First-principles data

According to r²SCAN+D3(BJ), CuAu-ordered copper indium sulfide in #115 (biaxial ε$_{∥}$ = +1%, (001) plane) has a strain energy of 0.865 meV atom⁻¹ and an average in-plane stress (σ$_{xx}$ + σ$_{yy}$)/2 (tensile > 0) of 0.765 GPa.
At the r²SCAN+D4+SOC level, cinnabar (mercury sulfide) in #154 (biaxial ε$_{∥}$ = +0.8%, (11$\bar{2}$0) plane) shows a strain energy of 0.443 meV atom⁻¹ and an average in-plane stress (σ$_{xx}$ + σ$_{yy}$)/2 (tensile > 0) of 0.363 GPa.
According to PET-MAD-S 1.6 (machine-learned potential), Hg$_{3}$In$_{3}$As$_{2}$PSe$_{3}$ in #8 (biaxial ε$_{∥}$ = +3%, (010) plane) has a strain energy of 15.44 meV atom⁻¹ and an average in-plane stress (σ$_{xx}$ + σ$_{yy}$)/2 (tensile > 0) of 2.816 GPa.
At the DFT (PBEsol) level, AgInTe$_{2}$O$_{8}$ in #12 (biaxial ε$_{∥}$ = +1.5%, (001) plane) (remark: doubtful: it relaxed to a cell whose proportions differ from the given one's by over 8%) shows a strain energy of 1.573 meV atom⁻¹ and an average in-plane stress (σ$_{xx}$ + σ$_{yy}$)/2 (tensile > 0) of 1.054 GPa.
At the r2SCAN meta-GGA level, foordite tin niobate (-2.4% uniaxial strain parallel to [100]) shows a strain energy of 3.430 meV atom⁻¹ and a uniaxial stress (+ tensile, − compressive) of -3.487 GPa.
According to DFT (PBEsol), Ca$_{2}$AgO$_{6}$I in #146 (+3% uniaxial strain parallel to [1$\bar{1}$00]) has a strain energy of 3.793 meV atom⁻¹ and a uniaxial stress (+ tensile, − compressive) of 2.879 GPa.
At the DFT (PBEsol) level, fluorite-type strontium chloride in #225 (biaxial ε$_{∥}$ = -1.2%, (111) plane) shows a strain energy of 1.249 meV atom⁻¹ and an average in-plane stress (σ$_{xx}$ + σ$_{yy}$)/2 (tensile > 0) of -0.545 GPa.
According to r²SCAN+D3(BJ)-ATM, In$_{2}$Al$_{2}$N$_{3}$P in #8 (+1.5% uniaxial strain parallel to [001]) has a strain energy of 1.786 meV atom⁻¹ and a uniaxial stress (+ tensile, − compressive) of 2.498 GPa.
At the PET-MAD-S 1.6 (machine-learned potential) level, γ-triphosphorus pentanitride (-3% [100] uniaxial strain, lateral dimensions fixed) shows a strain energy of 23.50 meV atom⁻¹ and a uniaxial stress (+ tensile, − compressive) of -27.78 GPa.
At the DFT (PBEsol) level, Cs$_{2}$SeF$_{2}$Cl$_{4}$ in #139 (+1.5% uniaxial strain parallel to [110]) shows a strain energy of 0.250 meV atom⁻¹ and a uniaxial stress (+ tensile, − compressive) of 0.189 GPa.
At the r2SCAN meta-GGA level, CaY$_{2}$SnO$_{6}$ in #146 (biaxial ε$_{∥}$ = +3%, (10$\bar{1}$0) plane) shows a strain energy of 16.12 meV atom⁻¹ and an average in-plane stress (σ$_{xx}$ + σ$_{yy}$)/2 (tensile > 0) of 6.094 GPa.
At the PET-OMAD-S+D3(BJ) (machine-learned potential) level, InGaSSe in #156 (+1.5% biaxial strain in (0001), no Poisson relaxation) shows a strain energy of 3.736 meV atom⁻¹ and an average in-plane stress (σ$_{xx}$ + σ$_{yy}$)/2 (tensile > 0) of 1.652 GPa.